{"formula": "CoNi5Cu4", "sg": "P4/mmm", "case": "ε_[100] = -2.4%, uniaxial", "xc": "PBEsol+DMFT", "largest screened d-shell local moment in the paramagnetic phase [μ_B]": 0.992, "max. d-shell μ_inst [μ_B]": 1.644, "quasi-particle mass in units of the bare band mass": 2.170}
{"formula": "CoAs2O6", "sg": "P-31m", "xc": "PBEsol+DMFT", "largest screened d-shell local moment in the paramagnetic phase [μ_B]": 2.886, "max. d-shell μ_inst [μ_B]": 2.909}
{"formula": "Cr3Fe5", "sg": "Cmmm", "xc": "PBEsol+DMFT", "largest screened d-shell local moment in the paramagnetic phase [μ_B]": 0.555, "max. d-shell μ_inst [μ_B]": 2.007, "quasi-particle mass in units of the bare band mass": 1.681}
{"formula": "anti-CdI2-type Ti2O", "case": "ε_[1-100] = -2%, uniaxial", "xc": "PBEsol+DMFT", "largest screened d-shell local moment in the paramagnetic phase [μ_B]": 0.034, "max. d-shell μ_inst [μ_B]": 1.575, "quasi-particle mass in units of the bare band mass": 1.222}
{"formula": "V4CrSe4", "sg": "I4/m", "xc": "PBEsol+DMFT", "largest screened d-shell local moment in the paramagnetic phase [μ_B]": 0.186, "max. d-shell μ_inst [μ_B]": 1.800}
{"formula": "Ni3Au4", "sg": "I4/mmm", "case": "ε_[100] = +1.2%, uniaxial", "xc": "PBEsol+DMFT", "largest screened d-shell local moment in the paramagnetic phase [μ_B]": 0.372, "max. d-shell μ_inst [μ_B]": 1.022, "quasi-particle mass in units of the bare band mass": 2.421}
{"formula": "Mg3HfTi2Ag6", "sg": "Cmmm", "case": "ε_[100] = -1%, uniaxial", "xc": "PBEsol+DMFT", "largest screened d-shell local moment in the paramagnetic phase [μ_B]": 0.731, "max. d-shell μ_inst [μ_B]": 1.801, "quasi-particle mass in units of the bare band mass": 1.477}
{"formula": "FeCo3Au3", "sg": "R3m", "xc": "PBEsol+DMFT", "largest screened d-shell local moment in the paramagnetic phase [μ_B]": 2.432, "max. d-shell μ_inst [μ_B]": 2.695}
{"formula": "InCrO2", "sg": "C2/m", "case": "(010)-plane biaxial strain: -1.5%", "xc": "PBEsol+DMFT", "largest screened d-shell local moment in the paramagnetic phase [μ_B]": 2.917, "max. d-shell μ_inst [μ_B]": 3.060}
{"formula": "CrAu2", "sg": "I4/mmm", "case": "ε_[001] = +2.4%, uniaxial", "xc": "PBEsol+DMFT", "largest screened d-shell local moment in the paramagnetic phase [μ_B]": 4.269, "max. d-shell μ_inst [μ_B]": 4.365}
{"formula": "MnNi6Ga", "sg": "P-6m2", "xc": "PBEsol+DMFT", "largest screened d-shell local moment in the paramagnetic phase [μ_B]": 3.521, "max. d-shell μ_inst [μ_B]": 3.688}
{"formula": "RuO2", "sg": "C2/m", "case": "(001)-plane biaxial strain: +0.5%", "xc": "PBEsol+DMFT", "largest screened d-shell local moment in the paramagnetic phase [μ_B]": 0.723, "max. d-shell μ_inst [μ_B]": 1.746, "quasi-particle mass in units of the bare band mass": 1.670}